First-principles data

ordered Zn₀.₅Cd₀.₅P₂ (#7) / DFT (LDA) (remark: doubtful: it includes the strain energy of another functional's geometry) / ΔE_mix vs. Pna21 CdP₂ and Pna21 ZnP₂ 14.20 meV per atom